DFT results

formula  symmetry  system  theory  remark  result
Au₃In₃Sn  R-3, rhombohedral  -  HSE06  -  electronic density of states near the Fermi level (within about 0.4 eV) 0.343 states/eV per atom
Hf₂ZrC₃  C2/m, monoclinic  V_Zr⁰ defect, cell size N_atoms = 24  r²SCAN+SOC  -  electronic density of states near the Fermi level (within about 0.4 eV) 0.313 states/eV per atom
perovskite-type CeRh₃B  -  -  v2-sregTM  doubtful: the average over energy may be far from the value at the Fermi level itself, and can even change the other way  electronic density of states near the Fermi level (within about 0.4 eV) 2.617 states/eV per atom
W₄PtCuAl₁₀  Fmmm, orthorhombic  Sn_Al defect (next to 6 Al, 1 Cu, 1 Pt and 4 W), sublattice concentration 1/20  HSE06  -  electronic density of states near the Fermi level (within about 0.4 eV) 0.151 states/eV per atom
CaY₂Cu₂Al₇  R-3m, rhombohedral  Cd_Al defect (6-fold site), sublattice concentration 1/28  PBEsol  -  electronic density of states near the Fermi level (within about 0.4 eV) 0.414 states/eV per atom
Fe₅Al₃B₂  P4/mbm, tetragonal  -  HSE06  -  electronic density of states near the Fermi level (within about 0.4 eV) 0.256 states/eV per atom; near-EF spin polarization -21.74 %; largest on-site spin moment 2.453 Bohr magnetons
W2Ir9Pt  P4/mmm  neutral Ir vacancy (site 4 of 4), 48-atom cell  r2SCAN  -  electronic density of states near the Fermi level (within about 0.4 eV) 0.644 states/eV per atom
Co₅Sn₇  I4mm, tetragonal  -  HSE06  -  electronic density of states near the Fermi level (within about 0.4 eV) 0.333 states/eV per atom
RuNi4Si10  C2/m  -  r2SCAN  -  electronic density of states near the Fermi level (within about 0.4 eV) 0.235 states/eV per atom
ordered HfS₀.₅Te₁.₅  Pm, monoclinic  P_Te defect (site 2 of 3), sublattice concentration 1/12  r²SCAN+D3(BJ)  -  electronic density of states near the Fermi level (within about 0.4 eV) 0.198 states/eV per atom
moncheite (platinum ditelluride)  -  -  MS0  -  electronic density of states near the Fermi level (within about 0.4 eV) 0.383 states/eV per atom
MgTiCu₄In₂  P4/mmm, tetragonal  Pt_Cu defect, sublattice concentration 1/16  HSE06  -  electronic density of states near the Fermi level (within about 0.4 eV) 0.274 states/eV per atom
Cu3PS4  P-43m  neutral P vacancy, 32-atom cell  r2SCAN  -  electronic density of states near the Fermi level (within about 0.4 eV) 0.539 states/eV per atom
Zr2BTe  P63/mmc  Br substituting for Te, 25% Br  HSE03  -  electronic density of states near the Fermi level (within about 0.4 eV) 0.350 states/eV per atom
MoReS₃Te  Pm, monoclinic  Liᵢ⁰ defect, cell size N_atoms = 24  HSE06  -  electronic density of states near the Fermi level (within about 0.4 eV) 0.299 states/eV per atom
Zr₃Ru₄Ga  R-3m, rhombohedral  Ru_Zr⁰ defect (8-fold site), cell size N_atoms = 32  HSE06  -  electronic density of states near the Fermi level (within about 0.4 eV) 0.374 states/eV per atom